Calculated properties

Formula	Symmetry	Case	Method	Remark	Result
loss of H⁻ from SnH(OH)3 on gas-phase electron attachment to leave neutral Sn(OH)3	-	-	B2GP-PLYP-D3(BJ)//ωB97X-D3(BJ)	not checked against measurements	reaction threshold energy from thermochemistry at 0 K 2.45 eV
low-density amorphous SiO2	-	one He atom	r2SCAN on r2SCAN+rVV10 geometries	not checked against measurements; the glass is a bond-switching model	median lowest-site insertion energy E_ins (5 cells, free-gas reference, negative = bound) -0.01 eV
Ni	Fm-3m	in shear on (111) along [11-2], other stresses relaxed	DFT (PBEsol)	-	lowest phonon frequency at 12.2% shear strain (small-supercell wavevectors, translational modes excluded, negative if imaginary) 2.31 THz
amorphous indium gallium zinc oxide with an atomic ratio of In:Ga:Zn = 1:1:4	-	O atom (neighbours Ga at 1.88 Å (which has 5 O), Zn at 1.93 Å (4 O), In at 2.06 Å (5 O)), defect-free, quenched sample 1, 1 eV broadening, energy scale calibrated to ZnO's measured peak	LAK with a full core hole on r2SCAN geometries	such values missed their lab check; a learned potential made the glass	rising-edge energy at 0.25 Mb in the O K-edge absorption spectrum 531.54 eV; O K-edge absorption centroid position in the 528–548 eV window 538.81 eV; energy position of peak 1 of 3 in the O K-edge X-ray absorption near-edge structure 533.3 eV; energy of the 2nd of 3 maxima in the oxygen K-edge X-ray absorption spectrum 535.9 eV; energy of the 3rd of 3 absorption maxima at the oxygen K edge 537.3 eV